Calculated properties

r²SCAN+rVV10 gives Ba2Pt [R-3m] a rms displacement at 298 K (Ba, c) of 0.161 Å, a rms displacement at 298 K (Ba, perpendicular to c) of 0.144 Å, a rms displacement at 298 K (Pt, c) of 0.181 Å and a rms displacement at 298 K (Pt, perpendicular to c) of 0.138 Å. r²SCAN+rVV10 predicts that Ca2ZnBiSb [Cmc2_1] has a rms displacement at 298 K (Bi, a) of 0.096 Å, a rms displacement at 298 K (Bi, b) of 0.099 Å, a rms displacement at 298 K (Bi, c) of 0.144 Å, a rms displacement at 298 K (Sb, a) of 0.085 Å, a rms displacement at 298 K (Sb, b) of 0.103 Å and a rms displacement at 298 K (Sb, c) of 0.098 Å. r2SCAN gives LaSi3N5 [P212121] a rms displacement at 298 K (La, a) of 0.069 Å, a rms displacement at 298 K (La, b) of 0.067 Å, a rms displacement at 298 K (La, c) of 0.070 Å, a rms displacement at 298 K (Si, a) of 0.052 Å, a rms displacement at 298 K (Si, b) of 0.052 Å and a rms displacement at 298 K (Si, c) of 0.056 Å. r²SCAN+rVV10 gives CuPt2F12 [P-1] a rms displacement at 298 K (Cu, a) of 0.089 Å, a rms displacement at 298 K (Cu, b) of 0.083 Å, a rms displacement at 298 K (Cu, c) of 0.091 Å, a rms displacement at 298 K (Pt, a) of 0.091 Å, a rms displacement at 298 K (Pt, b) of 0.086 Å and a rms displacement at 298 K (Pt, c) of 0.088 Å. r²SCAN+rVV10 predicts that Ba3In2P4 [Pnnm] has a rms displacement at 298 K (Ba, a) of 0.126 Å, a rms displacement at 298 K (Ba, b) of 0.107 Å, a rms displacement at 298 K (Ba, c) of 0.094 Å, a rms displacement at 298 K (In, a) of 0.102 Å, a rms displacement at 298 K (In, b) of 0.090 Å and a rms displacement at 298 K (In, c) of 0.099 Å. r2SCAN gives Na2SrV4O12 [P4/nbm] a rms displacement at 298 K (Na, c) of 0.140 Å, a rms displacement at 298 K (Na, perpendicular to c) of 0.144 Å, a rms displacement at 298 K (Sr, c) of 0.100 Å, a rms displacement at 298 K (Sr, perpendicular to c) of 0.088 Å, a rms displacement at 298 K (V, c) of 0.093 Å and a rms displacement at 298 K (V, perpendicular to c) of 0.087 Å. r²SCAN+rVV10 predicts that K4Re2OCl10 [I4/mmm] has a rms displacement at 298 K (Cl, c) of 0.155 Å and a rms displacement at 298 K (Cl, perpendicular to c) of 0.150 Å. r²SCAN+U predicts that Sr2Ni(SeO3)3 [P-1] has a rms displacement at 298 K (Se, a) of 0.096 Å, a rms displacement at 298 K (Se, b) of 0.088 Å, a rms displacement at 298 K (Se, c) of 0.091 Å, a rms displacement at 298 K (O, a) of 0.121 Å, a rms displacement at 298 K (O, b) of 0.122 Å and a rms displacement at 298 K (O, c) of 0.120 Å. r2SCAN predicts that BaSr2MgSi2O8 [P-3m1] has a rms displacement at 298 K (Si, c) of 0.058 Å, a rms displacement at 298 K (Si, perpendicular to c) of 0.064 Å, a rms displacement at 298 K (O, c) of 0.088 Å and a rms displacement at 298 K (O, perpendicular to c) of 0.102 Å. r2SCAN predicts that kotoite-type Cd3(BO3)2 has a rms displacement at 298 K (O, a) of 0.082 Å, a rms displacement at 298 K (O, b) of 0.099 Å and a rms displacement at 298 K (O, c) of 0.089 Å. r2SCAN predicts that CaZnPF [P4/nmm] has a rms displacement at 298 K (F, c) of 0.101 Å and a rms displacement at 298 K (F, perpendicular to c) of 0.095 Å. r²SCAN+U gives Ba2ZrMoO6 [I4/mmm] a rms displacement at 298 K (O, c) of 0.086 Å and a rms displacement at 298 K (O, perpendicular to c) of 0.088 Å. r2SCAN predicts that Sr2LuNbO6 [P2_1/c] has a rms displacement at 298 K (Sr, a) of 0.085 Å, a rms displacement at 298 K (Sr, b) of 0.089 Å, a rms displacement at 298 K (Sr, c) of 0.087 Å, a rms displacement at 298 K (Lu, a) of 0.061 Å, a rms displacement at 298 K (Lu, b) of 0.060 Å and a rms displacement at 298 K (Lu, c) of 0.062 Å. r2SCAN predicts that CuCoGeS4 [Imma] has a rms displacement at 298 K (Cu, a) of 0.091 Å, a rms displacement at 298 K (Cu, b) of 0.093 Å, a rms displacement at 298 K (Cu, c) of 0.091 Å, a rms displacement at 298 K (Co, a) of 0.062 Å, a rms displacement at 298 K (Co, b) of 0.063 Å and a rms displacement at 298 K (Co, c) of 0.060 Å. r²SCAN+U gives Sc2AlVO6 [R3] a rms displacement at 298 K (O, c) of 0.076 Å and a rms displacement at 298 K (O, perpendicular to c) of 0.070 Å. r²SCAN+rVV10 predicts that CsGa3S5 [P2_1/c] has a rms displacement at 298 K (S, a) of 0.118 Å, a rms displacement at 298 K (S, b) of 0.120 Å and a rms displacement at 298 K (S, c) of 0.127 Å. r2SCAN predicts that SrTaF7 [P21/m] has a rms displacement at 298 K (Sr, a) of 0.101 Å, a rms displacement at 298 K (Sr, b) of 0.094 Å, a rms displacement at 298 K (Sr, c) of 0.087 Å, a rms displacement at 298 K (Ta, a) of 0.079 Å, a rms displacement at 298 K (Ta, b) of 0.083 Å and a rms displacement at 298 K (Ta, c) of 0.078 Å. r2SCAN gives EuDy2S4 [Pnma] a rms displacement at 298 K (Eu, a) of 0.113 Å, a rms displacement at 298 K (Eu, b) of 0.089 Å, a rms displacement at 298 K (Eu, c) of 0.099 Å, a rms displacement at 298 K (Dy, a) of 0.093 Å, a rms displacement at 298 K (Dy, b) of 0.081 Å and a rms displacement at 298 K (Dy, c) of 0.085 Å. r2SCAN predicts that Na3LiZnTeO6 [C2] has a rms displacement at 298 K (Zn, a) of 0.074 Å, a rms displacement at 298 K (Zn, b) of 0.073 Å, a rms displacement at 298 K (Zn, c) of 0.087 Å, a rms displacement at 298 K (Te, a) of 0.058 Å, a rms displacement at 298 K (Te, b) of 0.057 Å and a rms displacement at 298 K (Te, c) of 0.062 Å. r2SCAN gives Ca2MgPtO6 [P2_1/c] a rms displacement at 298 K (Pt, a) of 0.055 Å, a rms displacement at 298 K (Pt, b) of 0.055 Å, a rms displacement at 298 K (Pt, c) of 0.054 Å, a rms displacement at 298 K (O, a) of 0.083 Å, a rms displacement at 298 K (O, b) of 0.083 Å and a rms displacement at 298 K (O, c) of 0.083 Å. r2SCAN gives Ti2Ni2Sn [P4_2/mnm] a rms displacement at 298 K (Ti, c) of 0.072 Å, a rms displacement at 298 K (Ti, perpendicular to c) of 0.074 Å, a rms displacement at 298 K (Ni, c) of 0.077 Å, a rms displacement at 298 K (Ni, perpendicular to c) of 0.069 Å, a rms displacement at 298 K (Sn, c) of 0.074 Å and a rms displacement at 298 K (Sn, perpendicular to c) of 0.066 Å. r2SCAN gives SrCuCr2O8 [P-1] a rms displacement at 298 K (Cr, a) of 0.084 Å, a rms displacement at 298 K (Cr, b) of 0.080 Å, a rms displacement at 298 K (Cr, c) of 0.089 Å, a rms displacement at 298 K (O, a) of 0.111 Å, a rms displacement at 298 K (O, b) of 0.108 Å and a rms displacement at 298 K (O, c) of 0.120 Å. r2SCAN gives CaZn2(PO4)2 [P-1] a rms displacement at 298 K (Ca, a) of 0.098 Å, a rms displacement at 298 K (Ca, b) of 0.093 Å, a rms displacement at 298 K (Ca, c) of 0.084 Å, a rms displacement at 298 K (Zn, a) of 0.095 Å, a rms displacement at 298 K (Zn, b) of 0.093 Å and a rms displacement at 298 K (Zn, c) of 0.097 Å. r2SCAN gives SrZn(SO4)2 [R-3] a rms displacement at 298 K (Sr, c) of 0.117 Å, a rms displacement at 298 K (Sr, perpendicular to c) of 0.100 Å, a rms displacement at 298 K (Zn, c) of 0.093 Å, a rms displacement at 298 K (Zn, perpendicular to c) of 0.089 Å, a rms displacement at 298 K (S, c) of 0.084 Å and a rms displacement at 298 K (S, perpendicular to c) of 0.074 Å. r2SCAN predicts that PrP5 [P2_1/m] has a rms displacement at 298 K (Pr, a) of 0.096 Å, a rms displacement at 298 K (Pr, b) of 0.080 Å, a rms displacement at 298 K (Pr, c) of 0.078 Å, a rms displacement at 298 K (P, a) of 0.096 Å, a rms displacement at 298 K (P, b) of 0.087 Å and a rms displacement at 298 K (P, c) of 0.089 Å. r²SCAN+rVV10 predicts that Sr3TaP3O [Pnma] has a rms displacement at 298 K (Sr, a) of 0.097 Å, a rms displacement at 298 K (Sr, b) of 0.097 Å, a rms displacement at 298 K (Sr, c) of 0.102 Å, a rms displacement at 298 K (Ta, a) of 0.076 Å, a rms displacement at 298 K (Ta, b) of 0.079 Å and a rms displacement at 298 K (Ta, c) of 0.079 Å. r2SCAN predicts that Zr2Ni2InBi [I-42d] has a rms displacement at 298 K (Zr, c) of 0.067 Å, a rms displacement at 298 K (Zr, perpendicular to c) of 0.067 Å, a rms displacement at 298 K (Ni, c) of 0.071 Å, a rms displacement at 298 K (Ni, perpendicular to c) of 0.071 Å, a rms displacement at 298 K (In, c) of 0.069 Å and a rms displacement at 298 K (In, perpendicular to c) of 0.071 Å. r2SCAN predicts that Sn2GeSi [I-42d] has a rms displacement at 298 K (Sn, c) of 0.096 Å, a rms displacement at 298 K (Sn, perpendicular to c) of 0.098 Å, a rms displacement at 298 K (Ge, c) of 0.097 Å, a rms displacement at 298 K (Ge, perpendicular to c) of 0.098 Å, a rms displacement at 298 K (Si, c) of 0.095 Å and a rms displacement at 298 K (Si, perpendicular to c) of 0.097 Å. r2SCAN gives CuMg(SO4)2 [P21/c] a rms displacement at 298 K (S, a) of 0.074 Å, a rms displacement at 298 K (S, b) of 0.069 Å, a rms displacement at 298 K (S, c) of 0.071 Å, a rms displacement at 298 K (O, a) of 0.101 Å, a rms displacement at 298 K (O, b) of 0.098 Å and a rms displacement at 298 K (O, c) of 0.093 Å. r2SCAN predicts that YTiSbO6 [P-31c] has a rms displacement at 298 K (Y, c) of 0.063 Å, a rms displacement at 298 K (Y, perpendicular to c) of 0.076 Å, a rms displacement at 298 K (Ti, c) of 0.086 Å, a rms displacement at 298 K (Ti, perpendicular to c) of 0.062 Å, a rms displacement at 298 K (Sb, c) of 0.068 Å and a rms displacement at 298 K (Sb, perpendicular to c) of 0.056 Å. r2SCAN predicts that WC-type RuB has a rms displacement at 298 K (Ru, c) of 0.042 Å, a rms displacement at 298 K (Ru, perpendicular to c) of 0.045 Å, a rms displacement at 298 K (B, c) of 0.062 Å and a rms displacement at 298 K (B, perpendicular to c) of 0.067 Å. r2SCAN gives BaAgScS3 [P2_1/m] a rms displacement at 298 K (Sc, a) of 0.095 Å, a rms displacement at 298 K (Sc, b) of 0.092 Å, a rms displacement at 298 K (Sc, c) of 0.093 Å, a rms displacement at 298 K (S, a) of 0.107 Å, a rms displacement at 298 K (S, b) of 0.093 Å and a rms displacement at 298 K (S, c) of 0.095 Å.